r²SCAN gives HgLiO₃Tl (C2/m, No. 12) an E_form of -0.89 eV atom⁻¹. r²SCAN+rVV10 gives BrCsI₆Rb₂ (Cm, No. 8) a D_calc of 4.34 g/cc and a cohesive energy per atom of 2.34 eV atom⁻¹. r²SCAN+rVV10 gives CuS₂Ti (R3m, No. 160) a D_calc of 4.51 g/cc, a cohesive energy per atom of 4.93 eV atom⁻¹ and a DOS at the Fermi level of 0.511 per eV per atom. r²SCAN gives H₆IrLiMg (F4̄3m, No. 216) (spin polarisation off) a D_calc of 5.31 g/cc and a cohesive energy per atom of 3.20 eV atom⁻¹. HSE predicts that AsMnNa (P4/nmm, No. 129) has a calculated Eg (direct) of 1.87 eV. DD-r²SCANH with spin-orbit coupling gives Li6AgBiO6 (R-3m) an offset of the lowest direct gap above the band gap computed with DD-r²SCANH of 0.22 eV. r²SCAN+rVV10 predicts that Br₆Cs₂Ge (Fm3̄m, No. 225) has a mean atomic volume of 33.3 Å^3/atom. r²SCAN+rVV10 gives Ti3Rh (Pm-3n) a calculated band-gap energy of 0.00 eV. r²SCAN+U+rVV10 gives CrO₂Tl (R3̄m, No. 166) a magnetic moment per atom of 0.73 μB per atom. r²SCAN predicts that As₂FeLi₄ (Pma2, No. 28) has a largest principal effective mass of holes of 1.29 m0, a separation ΔE between the top valence band and the next lower band at the hole band edge of 0.31 eV, a minimum CB to CB+1 separation ΔE_min around the CBM of 0.00 eV, a minimum energy spacing between the highest and second-highest valence bands near the band edge of 0.10 eV, an energy separation between the CBM and the opposite-spin conduction band edge of 0.00 eV and a depth of the highest opposite-spin valence state below the valence band maximum of 0.00 eV. r²SCAN predicts that Au₂NaSi₂ (I4/mmm, No. 139) has a D_calc of 8.43 g/cc, an energy above the lowest-energy combination of other phases of 75 meV/atom, a cohesive energy per atom of 3.60 eV atom⁻¹ and a DOS at the Fermi level of 0.34 per eV per atom. r²SCAN gives Pr2ScIrO6 (P21/c) a mean atomic volume of 12.8 Å^3/atom. Boltzmann equation in r²SCAN predicts that B₂O₄Sr (C2/c, No. 15) (temperature: 300) has a r2SCAN BTE lattice thermal conductivity at room temperature, averaged over x, y and z of 4.84 W/m·K. r²SCAN predicts that AlDyLa₂ (P4/mmm, No. 123) (remark: 4f moments left out) has a magnetic moment per atom of 0.00 μB per atom. r²SCAN gives ScMoC2 (P63/mmc) a degree of current spin polarization (negative when minority-spin dominated) of 0.0 %, a lowest plasma frequency ωp along any direction of 2.86 eV, a largest principal plasma frequency of 4.91 eV, a ρ0λ of 9.4 10⁻¹⁶ Ω m², a minimum ρλ over the transport axes of 7.1 10⁻¹⁶ Ω m² and a (ρλ)_max (worst axis) of 27.5 10⁻¹⁶ Ω m². phonons alone in PBEsol, at 300 K gives AsNiSb (Pmn2₁, No. 31) an electron MFP at room temperature of 10.1 nm.